At the r2SCAN+rVV10 level, InS(100) on a rhombohedral LaAlO3(10-14) substrate shows a work of separation (WoS) of 0.591 J m-2, a minimum atom–atom distance between film and substrate of 2.12 angstrom and an interface dipole barrier of 1.42 eV.
In experiments on Ag on ZrO2, the work of adhesion is 0.43 J/m² (liquid metal). According to r2SCAN+rVV10, the Ag(111)/ZrO2(−111) (baddeleyite structure) interface (remark: this method failed a lab check: a work of adhesion's change between two substrates) has an interfacial cleavage energy of 0.720 J m-2, a W_ad (capped at 2γ_metal) of 0.721 J m-2 and a contact angle of 115 degrees.
At the r2SCAN+rVV10 level, Mg2Si(110) on a ScAuSn(110) substrate shows a work of separation (WoS) of 2.32 J m-2, a minimum atom–atom distance between film and substrate of 2.69 angstrom and an interface dipole barrier of -0.654 eV.
According to r2SCAN+rVV10, AlN(11-20) on a Ta3N5(110) substrate has a work of separation (WoS) of 1.94 J m-2, a minimum atom–atom distance between film and substrate of 1.86 angstrom and an interface dipole barrier of 0.180 eV.
According to r2SCAN+rVV10, K3As(0001) on a CuInS2(103) substrate has a work of separation (WoS) of 1.07 J m-2, a minimum atom–atom distance between film and substrate of 2.51 angstrom and an interface dipole barrier of -3.48 eV.
According to r2SCAN+rVV10, HfSiS(001) on a CoSi(100) substrate has a work of separation (WoS) of 0.860 J m-2, a minimum atom–atom distance between film and substrate of 2.19 angstrom and a Φ(HfSiS) − Φ(CoSi) of 0.0892 eV.
According to r2SCAN+rVV10, Im-3m Cr(110) on F-43m ZnSe(110) (remark: this method failed a lab check: work of separation) has a work of separation (WoS) of 2.07 J m-2.
According to r2SCAN+rVV10, GaSb(110) on a cubic GaN(110) substrate has a work of separation (WoS) of 1.20 J m-2, a minimum atom–atom distance between film and substrate of 2.01 angstrom and an interface dipole barrier of 0.173 eV.
At the r2SCAN+rVV10 level, Rh(110) on an YMg(110) substrate shows a work of separation (WoS) of 4.43 J m-2, a minimum atom–atom distance between film and substrate of 2.62 angstrom and a Φ(Rh) − Φ(YMg) of 0.776 eV.
At the r2SCAN+rVV10 level, Sr3P2O8(0001) on a SrTiO3(100) substrate shows a work of separation (WoS) of 0.872 J m-2, a minimum atom–atom distance between film and substrate of 2.10 angstrom and an interface dipole barrier of -2.14 eV.
At the r2SCAN+rVV10 level, Fd-3m MgSc2S4(100) on P4/nmm BiOCl(001) shows a work of separation (WoS) of 0.288 J m-2, a minimum atom–atom distance between film and substrate of 2.58 angstrom and an interface dipole barrier of 1.81 eV.
At the r2SCAN+rVV10 level, Fm-3m TbN(100) on F-43m GaAs(100) shows a work of separation (WoS) of 1.21 J m-2, a minimum atom–atom distance between film and substrate of 1.95 angstrom and an interface dipole barrier of -1.68 eV.
According to r2SCAN+rVV10, I4/mmm MoSi2(101) on Fm-3m Co(111) has a work of separation (WoS) of 4.19 J m-2, a minimum atom–atom distance between film and substrate of 2.18 angstrom and a Φ(MoSi2) − Φ(Co) of -0.0931 eV.
At the r2SCAN+rVV10 level, Hf3Te2(001) on a hexagonal BN(0001) substrate (remark: this method failed a lab check: work of separation) shows a work of separation (WoS) of 0.338 J m-2.
According to r2SCAN+rVV10, Co2MnSi(111) on a CoSi2(111) substrate has a work of separation (WoS) of 6.42 J m-2, a minimum atom–atom distance between film and substrate of 2.28 angstrom and a Φ(Co2MnSi) − Φ(CoSi2) of -1.67 eV.
According to r2SCAN+rVV10, P-3m1 Pr2O2S(01-11) on P42/mnm SnO2(100) has a work of separation (WoS) of 0.930 J m-2, a minimum atom–atom distance between film and substrate of 2.03 angstrom and an interface dipole barrier of -0.962 eV.
At the r2SCAN+rVV10 level, MoGe2(100) on a La2SiO5(010) substrate (remark: this method failed a lab check: work of separation) shows a work of separation (WoS) of 0.897 J m-2.
At the r2SCAN+rVV10 level, MgS(100) on a CaTiO3(001) substrate shows a work of separation (WoS) of 0.885 J m-2, a minimum atom–atom distance between film and substrate of 2.04 angstrom and an interface dipole barrier of 0.775 eV.
According to r2SCAN+rVV10, Pt(111) on a TaS2(0001) substrate has a work of separation (WoS) of 1.53 J m-2, a minimum atom–atom distance between film and substrate of 2.26 angstrom and a Φ(Pt) − Φ(TaS2) of -0.250 eV.
At the r2SCAN+rVV10 level, La2Zr2O7(110) on a Ca3WO6(010) substrate shows a work of separation (WoS) of 1.01 J m-2, a minimum atom–atom distance between film and substrate of 2.01 angstrom and an interface dipole barrier of -0.274 eV.
At the r2SCAN+rVV10 level, Pm-3n Nb3Sn(110) on Cmcm NiB(010) shows a work of separation (WoS) of 3.86 J m-2, a minimum atom–atom distance between film and substrate of 2.29 angstrom and a Φ(Nb3Sn) − Φ(NiB) of -1.43 eV.
At the r2SCAN+rVV10 level, Cu(111) on a Ca2SnO4(010) substrate (remark: this method failed a lab check: work of separation) shows a work of separation (WoS) of 1.47 J m-2.
According to r2SCAN+rVV10, Pm-3m Na3OCl(100) on Fd-3m Ge(100) has a work of separation (WoS) of 1.28 J m-2, a minimum atom–atom distance between film and substrate of 1.87 angstrom and an interface dipole barrier of -2.07 eV.
At the r2SCAN+rVV10 level, Pnma LaYO3(110) on Fm-3m Li2Te(111) shows a work of separation (WoS) of 0.922 J m-2, a minimum atom–atom distance between film and substrate of 1.78 angstrom and an interface dipole barrier of -0.882 eV.
At the r2SCAN+rVV10 level, Li(100) on a ScRh3(100) substrate shows a work of separation (WoS) of 3.01 J m-2, a minimum atom–atom distance between film and substrate of 2.53 angstrom and a Φ(Li) − Φ(ScRh3) of -1.84 eV.
According to r2SCAN+rVV10, RbHoS2(0001) on a hexagonal MoTe2(0001) substrate has a work of separation (WoS) of 0.217 J m-2, a minimum atom–atom distance between film and substrate of 3.71 angstrom and an interface dipole barrier of -2.16 eV.
According to r2SCAN+rVV10, Ibam SiSe2(010) on F-43m CdS(100) has a work of separation (WoS) of 0.366 J m-2, a minimum atom–atom distance between film and substrate of 3.11 angstrom and an interface dipole barrier of -0.740 eV.
At the r2SCAN+rVV10 level, P63/mmc Hf(0001) on I41/a SrWO4(001), fit 2 (remark: this method failed a lab check: work of separation) shows a work of separation (WoS) of 2.64 J m-2.
According to r2SCAN+rVV10, XeIF7(001) on a Si(100) substrate has a work of separation (WoS) of 3.50 J m-2, a minimum atom–atom distance between film and substrate of 1.60 angstrom and an interface dipole barrier of 2.63 eV.
According to r2SCAN+rVV10, ScAl3(110) on an AlAs(110) substrate (remark: this method failed a lab check: work of separation) has a work of separation (WoS) of 1.78 J m-2.
According to r2SCAN+rVV10, P63/mmc C(0001) on P63/mmc Mg(0001) has a work of separation (WoS) of 0.292 J m-2, a minimum atom–atom distance between film and substrate of 3.80 angstrom and a Φ(C) − Φ(Mg) of 0.481 eV.
At the r2SCAN+rVV10 level, Cs(110) on a Ga2AsP(112) [zincblende (110)] substrate (remark: this method failed a lab check: work of separation) shows a work of separation (WoS) of 0.707 J m-2.